{"compound": "LiErRh2", "space_group": "Fm-3m", "system": "compare: mixture", "method": "PBE against the same mixture", "energy above the competing phase assemblage with the Perdew-Burke-Ernzerhof functional [meV per atom]": 43}
{"compound": "Na3GaP2", "space_group": "Ibam", "method": "r2SCAN meta-GGA", "formation energy per atom [eV/atom]": -0.5}
{"compound": "Nd4Ni5Ga3", "space_group": "Pm", "method": "DFT (PBE)", "volume [Å³/atom]": 19}
{"compound": "Pb4SnTe5", "space_group": "R-3m", "method": "r2SCAN+rVV10", "net spin moment [μ_B/atom]": 0.0}
{"compound": "NaCu3S2", "space_group": "P-42m", "method": "DFT (PBEsol)", "formation energy per atom [eV/atom]": -0.3}
{"compound": "Li2Lu4O7", "space_group": "C2/c", "method": "r2SCAN meta-GGA", "volume [Å³/atom]": 13}
{"compound": "K3P7", "space_group": "R3m", "system": "start: HSE06", "method": "derived from G0W0 from HSE06", "G0W0 correction to the HSE06 band gap [eV]": 0.81}
{"compound": "LaAgO3", "space_group": "Pbcm", "method": "r2SCAN meta-GGA", "O2 release energy [eV per molecule]": 0.68, "first-step weight loss due to O2 release [%]": 1.8}
{"compound": "CrF2", "space_group": "I4/mcm", "system": "transition: Néel", "method": "PBE force theorem, mean field", "MFA Néel temperature from force-theorem Jij [K]": 862}
{"compound": "KMnPO4", "space_group": "R-3", "method": "r2SCAN+U", "ρ [g/cm3]": 3.07, "lab value": "KMnPO4 (phase not stated): density = 3.2 g/cm³ (single crystal, 293 K)"}
{"compound": "Ca2SiB7", "space_group": "Cmmm", "method": "r2SCAN meta-GGA", "formation energy per atom [eV/atom]": -0.4}
{"compound": "BaU2TiN5", "space_group": "Immm", "method": "r2SCAN meta-GGA", "net spin moment [μ_B/atom]": 0.3}
{"compound": "LiAgVO4", "space_group": "Imma", "method": "r2SCAN+U", "remark": "the magnetic order is undecided", "net spin moment [μ_B/atom]": 0.1}
{"compound": "Mn4PN5", "space_group": "C2", "method": "r2SCAN meta-GGA", "formation energy per atom [eV/atom]": -0.6}
{"compound": "LiVO3", "space_group": "C2/c", "method": "r2SCAN+rVV10", "volume [Å³/atom]": 10}
{"compound": "Y3Au2Ga9", "space_group": "Immm", "method": "r2SCAN meta-GGA", "formation energy per atom [eV/atom]": -0.6}